DFT results

We ran HSE06 hybrid DFT on LuMoO4 (space group C2/c) and found that its theoretical Eg^dir is 1.58 eV.
We ran HSE06+D3 on Sr2Sn (space group Pnma, orthorhombic) and found that its theoretical Eg^dir is 0.27 eV, its theoretical band gap in the presence of spin-orbit coupling is 0.25 eV, its ρ is 4.59 g/cc and its energy relative to competing phases is -71 meV atom⁻¹. Experimentally, it has a density of 4.29 g/cm³ (NiSiTi type, X-ray diffraction).
When Rb3TaSe4 (space group Pnma) is calculated with HSE06 hybrid DFT, the theoretical Eg^dir is 3.17 eV.
When SrGe4O9 (space group P321, trigonal) is calculated with HSE06 hybrid DFT, the theoretical Eg^dir is 5.21 eV and the theoretical band gap in the presence of spin-orbit coupling is 5.21 eV.
When NaLuTe2 (space group R-3m) is calculated with HSE06 hybrid DFT, the theoretical Eg^dir is 3.22 eV and the theoretical band gap in the presence of spin-orbit coupling is 1.54 eV.
We ran HSE06 hybrid DFT on BaPO3F (space group P21/c, monoclinic) and found that its theoretical Eg^dir is 7.32 eV.
When AgSbTeO6 (space group Imma, orthorhombic) is calculated with HSE06 hybrid DFT, the theoretical Eg^dir is 1.78 eV.
We ran HSE06 hybrid DFT on In7GaO12 (space group C2/c, monoclinic) and found that its theoretical Eg^dir is 2.69 eV.
We ran HSE06 hybrid DFT on Sr2ScSbO6 (space group P21/c) and found that its theoretical Eg^dir is 5.80 eV, its ρ is 5.61 g/cc and its energy relative to competing phases is -83 meV atom⁻¹. In experiments on Sr2ScSbO6 (tetragonal), the density is 5.49 g/cm³.
When AgMg2GaSe4 (space group I-42m, tetragonal) is calculated with HSE06 hybrid DFT, the theoretical Eg^dir is 2.48 eV, the theoretical band gap in the presence of spin-orbit coupling is 2.39 eV, the ρ is 4.37 g/cc and the energy relative to competing phases is 3 meV atom⁻¹.
We ran HSE06 hybrid DFT on KTl(CN)4 (space group I41/a, tetragonal) and found that its theoretical Eg^dir is 7.24 eV and its theoretical band gap in the presence of spin-orbit coupling is 7.10 eV.
We ran HSE06 hybrid DFT on Ag2VO2(PO4) (space group C2/m, monoclinic) and found that its theoretical Eg^dir is 3.34 eV.
When Rb3GeO3(NH2) (space group P-1) is calculated with HSE06 hybrid DFT, the theoretical Eg^dir is 4.79 eV.
We ran HSE06 hybrid DFT on scheelite-type NaCeMo2O8 (space group I-4, tetragonal) and found that its theoretical Eg^dir is 2.78 eV.
When MgTiN2 (space group R-3m) is calculated with r²SCANh, the theoretical Eg^dir is 2.41 eV, the ρ is 4.29 g/cc and the energy relative to competing phases is -134 meV atom⁻¹.
We ran r²SCAN+rVV10 on SrZn4Te5 (space group P3m1, trigonal) and found that its theoretical Eg^dir is 1.22 eV.